Within r2SCAN+U, cadmium iron oxide spinel ferrite is found to have a theoretical density of 5.75 g/cm³ and an energy relative to competing phases of 15 meV/atom. In experiments on it, the density is 5.76 g/cm³ (spinel, X-ray density).
cubic InCdY<sub>2</sub>(321) in Fm-3m was studied in r2SCAN meta-GGA, where its WF equals 3.5 eV.
Within r2SCAN meta-GGA, a dilute Au solute in Co21Al2B6 in Fm-3m is found to have a dilute heat of solution of Au of 0.89 eV, an enthalpy of solution of Au at saturation of 0.89 eV and an Au-induced volume change per dopant atom of 6.3 Å³.
orthorhombic Zr<sub>2</sub>Hf<sub>3</sub>Ge<sub>3</sub> in Cmcm was studied in r2SCAN meta-GGA, where its net magnetic moment μ equals 0.0 μB/atom.
Within r2SCAN, with a core hole, o-trizirconium tetranitride (element: Zr) is found to have a mean E<sub>B</sub>(Zr 3d5/2) with the core hole included of 179.63 eV and a ΔE<sub>B</sub> of Zr 3d5/2 (max − min over sites) of 0.30 eV.
tetragonal Al<sub>2</sub>PdZr<sub>2</sub> in P4/mbm was studied in r2SCAN meta-GGA, where its formation energy equals -0.7 eV atom⁻¹.
AgCd2InSe4 in I-42m was studied in r2SCAN meta-GGA, where its K<sub>0</sub> equals 51 GPa.
Within r2SCAN meta-GGA, monoclinic Ag<sub>2</sub>SiS<sub>3</sub> in P2<sub>1</sub>/c is found to have an average volume per atom of 21 Å^3/atom.
Within r2SCAN meta-GGA, a (100)-oriented surface of monoclinic K<sub>2</sub>WO<sub>4</sub> (potassium orthotungstate) in C2/m is found to have a surface energy of 0.3 J m-2.
Within r2SCAN meta-GGA, Ca2ZnN in Cmcm is found to have a K<sub>0</sub> of 47 GPa.
Within evGW0, Li2ZnGeO4 in Pc is found to have a calculated VBM–CBM gap of 6.6 eV.
cubic Cd<sub>12</sub>Mg<sub>3</sub>BaTe<sub>16</sub>(321) in I-43m was studied in r2SCAN meta-GGA (remark: perhaps lowered by a distortion), where its surface energy equals 0.4 J m-2.
trigonal HfLaSbO<sub>6</sub> in P312 was studied in r2SCAN meta-GGA, where its theoretical density equals 6.84 g/cm³, its energy relative to competing phases equals 37 meV/atom and its cohesive energy E<sub>c</sub> equals 6.27 eV atom⁻¹.
hexagonal IrRu<sub>5</sub>(11-21) in P-62m was studied in r2SCAN meta-GGA, where its surface energy equals 3.1 J m-2.
Within r2SCAN meta-GGA, orthorhombic AlTiGe(131) in Cmcm is found to have a WF of 4.2 eV.
orthorhombic VGdO<sub>3</sub>(001) in Pnma was studied in r2SCAN meta-GGA, where its surface energy equals 1.6 J m-2.
Within HSE06 hybrid DFT, monoclinic SnHgAg<sub>2</sub>Se<sub>2</sub>S<sub>2</sub> in C2 is found to have a calculated minimum direct energy gap of 0.75 eV.
Within r2SCAN meta-GGA, tetragonal CdPd<sub>3</sub>Zr<sub>2</sub> in P4mm is found to have an average volume per atom of 18 Å^3/atom.
NaCuO2 in C2/m was studied in r2SCAN meta-GGA, where its theoretical density equals 4.34 g/cm³, its energy relative to competing phases equals -83 meV/atom and its cohesive energy E<sub>c</sub> equals 3.81 eV atom⁻¹.
tetragonal SnBeCu<sub>2</sub>Se<sub>4</sub> in I-4 was studied in HSE06+D3, where its formation energy equals -0.5 eV atom⁻¹.
monoclinic Co<sub>2</sub>Fe<sub>8</sub>Si in C2/m was studied in r2SCAN meta-GGA, where its K<sub>0</sub> equals 181 GPa.
Within r2SCAN+rVV10, AuCu3-type UGe<sub>3</sub> is found to have a net magnetic moment μ of 0.0 μB/atom.
half-Heusler AlLiSi(110) was studied in r2SCAN meta-GGA, where its non-dissociative H<sub>2</sub> adsorption energy with the r2SCAN functional equals -0.08 eV.
orthorhombic ordered W<sub>0.5</sub>Mo<sub>0.5</sub>O<sub>3</sub> in Amm2 was studied in HSE06 hybrid DFT, where its average volume per atom equals 14 Å^3/atom.
Within r2SCAN meta-GGA, B8 beryllium selenide is found to have a theoretical density of 4.92 g/cm³, an energy relative to competing phases of 565 meV/atom and a cohesive energy E<sub>c</sub> of 3.54 eV atom⁻¹. Experiment gives BeSe (F-43m) a cohesive energy of 725 kJ/mol (heats of formation). Experiment gives BeSe (sphalerite, F-43m) a density of 4.315 g/cm³.
Within G0W0 from r2SCAN, before the exciton, monoclinic Ti(NO<sub>3</sub>)<sub>4</sub> (titanium tetranitrate) in P2<sub>1</sub>/c is found to have a calculated fundamental gap from G0W0 without electron–hole interaction of 6.10 eV.
tetragonal MgAg<sub>2</sub>SiTe<sub>4</sub>(121) in I-4 was studied in r2SCAN meta-GGA (remark: may be polar), where its surface energy equals 0.4 J m-2.
La8Ga2Ti2O19 in P-1 (ion: Cu, by: interstitial, directions: 1) was studied in r2SCAN (on a learned potential's structures, which DFT didn't relax again where its forces were small, with any size correction from that potential's own relaxations) (remark: here with no correction for the supercell's size), where its copper interstitial migration energy along the most favorable pathway equals 0.681 eV.
Within r2SCAN+rVV10, the (110) surface of Na2AsSe2S in C2/m (remark: the crystal distorts in a learned potential) is found to have a semi-local DFT electron affinity (EA) of 3.84 eV and a VBM depth below vacuum (semi-local functional) of 5.26 eV.
trigonal ZnLi<sub>2</sub>Se<sub>2</sub> in P3m1 was studied in G0W0 with spin-orbit coupling, where its calculated VBM–CBM gap equals 3.0 eV.
triclinic Hf<sub>7</sub>RhBaO<sub>16</sub>(1-20) in P1 was studied in r2SCAN meta-GGA, where its surface energy equals 1.1 J m-2.
SrCd3O4 in Cmmm was studied in r2SCAN meta-GGA, where its theoretical density equals 7.28 g/cm³, its energy relative to competing phases equals 22 meV/atom and its cohesive energy E<sub>c</sub> equals 3.70 eV atom⁻¹.